With r2SCAN+rVV10, we obtain for the reaction [C4H12NSi]* + CoCp(CO)2 → [C4H12NSi]Co(C5H5)(CO)* + CO (CoCp(CO)2 = dicarbonyl(cyclopentadienyl)cobalt) at a full inhibitor layer of bis(dimethylamino)dimethylsilane (bound by SiMe2(NMe2)2 + H* → SiC4H12N* + C2H7N; 2.1 per nm²) on amorphous SiO2 with 4.1 OH per nm² (1.45 nm² cell) (remark: one patch of a glass that a learned potential made; the slab has a lower form) a Co–N distance between the reacting atoms in the transition state of 2.12 Å and a Co–C distance between the reacting atoms in the transition state of 2.31 Å.